Calculated properties

* LaBi3(1 1 1) surface [Pm-3m, #221], t_film = 8.7 Å: r2SCAN meta-GGA (remark: doubtful: it includes the strain energy of another functional's geometry) surface energy 0.40 J/m2
* rhombohedral Bi [R-3m], (0001) surface, 15.3 Å film: PET-MAD-S 1.6 (machine-learned potential) surface energy 0.17 J/m2; vs measured: Bi (phase not stated): mean surface energy = 0.55 J/m² (523 K, approximate value)
* In2AlSb2As(11-20) surface [P3m1, #156], t_film = 8.9 Å: r2SCAN+rVV10 (remark: doubtful: it includes the strain energy of another functional's geometry) surface energy 0.60 J/m2
* ordered WGe0.5Si1.5(0 1 0) surface [Cmmm, #65], t_film = 11.9 Å: PET-OMAD-S (machine-learned potential) surface energy 2.17 J/m2
* MnP-type PdSi(1 0 0) surface [Pnma, #62], t_film = 11.1 Å: DFT (PBE) surface energy 1.49 J/m2
* MoGe2 [Pnma], (100) surface, 6.3 Å film: DFT (PBE) (remark: doubtful: it includes the strain energy of another functional's geometry) surface energy 1.72 J/m2
* baddeleyite-type TiO2(0 0 1) surface, t_film = 9.9 Å: DFT (PBEsol) surface energy 0.94 J/m2; vs measured: TiO2 (rutile, P42/mnm): mean surface energy = 2.2 J/m² (surface enthalpy)
* WMoSi4 [C2/m], (100) surface, 11.7 Å film: PET-OMAD-S (machine-learned potential) surface energy 2.44 J/m2